Computed values

DFT-LDA predicts that a two-dimensional crystal of Si3H (parallel bilayer, H-on-Si stacking) has an IP of 4.74 eV. DFT (PBE) predicts that Mg2Zn2S3Se (Cm) (2/2 superlattice) has a m_h* (harmonic average over directions) of 0.485 mₑ. DFT (PBE) predicts that HfZrW2C2 (P3m1) (1 + 1 superlattice) has a near-Fermi-level density of states (DOS, window half-width ≈ 0.4 eV) of 0.499 states/eV per atom. rev-vdW-DF2 gives a two-dimensional crystal of PbHgTe2 (180°-twisted bilayer, Te-on-Te stacking) (remark: doubtful) an E_vac − E_CBM of 4.94 eV. HSE06 hybrid DFT predicts that In2SbBi (R3m) has a calculated VBM–CBM gap of 0.00 eV. PET-OMat-S (machine-learned potential) gives HfZrNbN3 (P3m1) a K_0 of 255 GPa. r2SCAN meta-GGA gives NiMn (P-6m2) (remark: doubtful) a near-Fermi-level density of states (DOS, window half-width ≈ 0.4 eV) of 1.369 states/eV per atom. DFT (PBEsol) gives anti-Ruddlesden-Popper Ca4P2O a m_h* (harmonic average over directions) of 0.507 mₑ. DFT (PBEsol) predicts that CaBrCl (calcium bromide chloride) (P2/m) (1/1 superlattice) has a m_h* (harmonic average over directions) of 2.037 mₑ. DFT (PBE) gives w-aluminium nitride a ρ_calc of 3.190 g cm⁻³, a mean distance to the closest neighbouring atom of 1.904 angstrom, an a-axis lattice constant of 3.132 angstrom, a c of 5.024 angstrom and an average nearest-neighbor distance around Al (CN = 4) of 1.907 angstrom. Measurements on it find a density of 3.23 g/cm³ (298 K) and a = 3.111, c = 4.978 Å (wurtzite, 298 K). revPBE+D3(BJ) predicts that a sheet of B2S2Te (two layers, turned 180°, S over B) has a workfunction of 3.60 eV. MACE-MPA-0 (machine-learned potential) predicts that ordered Ba1.5Sr0.5Bi (Immm) has a formation enthalpy of -0.78 eV atom⁻¹.